Calculated properties

| compound | symmetry | case | functional | remark | result |
|---|---|---|---|---|---|
| MgHg2SeTe2 | Cm | (010) surface, 4.5 Å film | PBEsol | - | surface energy σ 0.2 J/m^2 |
| hexagonal Nb$_{3}$CN$_{2}$(10-10) | P-62m | 13.3 Å thick | r2SCAN | - | work function 4.0 eV |
| hexagonal CaPtP(11-20) | P-6m2 | 10.0 Å thick | HSE06 | doubtful | work function 4.2 eV |
| monoclinic In$_{2}$Al$_{3}$GaN$_{6}$ | Pm | - | r2SCAN | - | conduction-band effective mass 0.22 m₀ |
| orthorhombic Ti$_{2}$Rh | Cmcm | - | PBEsol | - | electronic density of states near the Fermi level (within about 0.4 eV) 0.929 states/eV per atom |
| monoclinic SrV$_{2}$O$_{6}$(110) | C2/m | 6.7 Å thick | SCAN+rVV10 | doubtful: the cells may differ in a second way, such as a distortion that only some of them made, so their differences needn't come from the stated change | computed min. direct gap 3.031 eV |
| tetragonal BaMg$_{2}$AgGe | I4mm | substitutional zinc impurity at the germanium site (Zn$_{\mathrm{Ge}}$), 1 in every 5 substituted | r2SCAN | - | electronic density of states near the Fermi level (within about 0.4 eV) 0.477 states/eV per atom |
| orthorhombic Ba$_{2}$VN$_{3}$ | Cmce | substitutional arsenic impurity at the nitrogen site (As$_{\mathrm{N}}$) (site 2 of 3), 1 in every 12 substituted | LDA | doubtful: it includes the strain energy of another functional's geometry | substitution energy E$_{sub}$ 1.5 eV |
| tetragonal ScRh$_{2}$NiB | P4/mmm | substitutional ruthenium impurity at the rhodium site (Ru$_{\mathrm{Rh}}$), 1 in every 12 substituted | HSE06 | - | electronic density of states near the Fermi level (within about 0.4 eV) 0.266 states/eV per atom |
| trigonal MgYAu$_{2}$Zn$_{2}$(11-20) | P-3m1 | 4.4 Å thick | r2SCAN | - | mean nearest-neighbour distance 2.729 angstrom; slab thickness between the outermost nuclei 2.638 angstrom; shortest interatomic distance 2.665 angstrom |
| TiRuFeAl | F-43m | (110) surface, 6.3 Å film | PBEsol | - | electronic density of states near the Fermi level (within about 0.2 eV) 0.956 states/eV per atom; spin polarisation in the vicinity of the Fermi level -34.09 %; highest spin magnetic moment among all atomic sites 1.790 Bohr magnetons |
| hexagonal ScAuIn(10-10) | P6$_{3}$/mmc | 12.4 Å thick | PBEsol | - | surface energy σ 1.4 J/m^2 |
| monoclinic Sc$_{3}$SnO | C2/m | substitutional titanium impurity at the tin site (Ti$_{\mathrm{Sn}}$), 1 in every 6 substituted | r2SCAN | - | electronic density of states near the Fermi level (within about 0.4 eV) 0.773 states/eV per atom |
| monoclinic LiBa$_{2}$ReN$_{4}$ | P2$_{1}$/m | substitutional technetium impurity at the rhenium site (Tc$_{\mathrm{Re}}$), 1 in every 4 substituted | HSE06 | doubtful: two programs disagree under PBEsol | substitution energy E$_{sub}$ 0.9 eV |
| Y3LuAs2SbBi | Pm, no. 6 | - | PBEsol | - | cell volume per atom 26 A^3/atom |
| Pd5AgSi | P4/mmm | Au substituting for Pd (12-fold site), 1 in 20 | r2SCAN | - | cell parameter a 3.960 angstrom; lattice parameter c 6.913 angstrom; average distance from the impurity site to the 12 nearest atoms 2.846 angstrom; volumetric strain based on volume per atom 0.631 % |
| GdTaO4 | P2/c | Hf substituting for Ta, 25% Hf | PBEsol | - | net spin magnetic moment per cell 27 Bohr magnetons; highest spin magnetic moment among all atomic sites 6.859 Bohr magnetons |
| trirutile Ta$_{2}$VO$_{6}$ | - | substitutional tungsten impurity at the tantalum site (W$_{\mathrm{Ta}}$), 1 in every 8 substituted | mBEEF | not the ground state | net spin magnetic moment per cell 11 Bohr magnetons; highest spin magnetic moment among all atomic sites 2.489 Bohr magnetons |
| Ba2Au4Zn3Ga | P-4m2 | neutral Au vacancy (site 1 of 3), 30-atom cell, from the pure elements | PBEsol | - | formation energy E$_{f}$ 1.0 eV |
| monoclinic Ru$_{3}$Cu$_{2}$Al$_{5}$ | P2/m | - | r²SCAN+rVV10 | doubtful: it includes the strain energy of another functional's geometry | E$_{f}$ -0.6 eV/atom |
| CoAuCuSn3 | P-3m1 | Pd substituting for Cu, 1 in 6 | r²SCAN+rVV10 | - | substitution energy E$_{sub}$ -0.9 eV |
| scheelite-type CaMoO4 | I41/a | Pd substituting for Ca, 1 in 4 | BLYP | doubtful: it includes the strain energy of another functional's geometry | substitution energy E$_{sub}$ 8.4 eV |
| orthorhombic ZrNbCN | Pmm2 | neutral niobium vacancy (V$_{\mathrm{Nb}}$) (next to 4 C and 2 N), 32-atom simulation cell | HSE06 | - | electronic density of states near the Fermi level (within about 0.4 eV) 0.245 states/eV per atom |
| Ta3Mo3CN3 | P4mm | V substituting for Mo (next to 2 N), 1 in 12 | r²SCAN+SOC | - | electronic density of states near the Fermi level (within about 0.4 eV) 0.412 states/eV per atom |